{"formula": "RbInBr6", "sg": "P1", "xc": "r2SCAN meta-GGA", "formation enthalpy [eV atom⁻¹]": -1.16}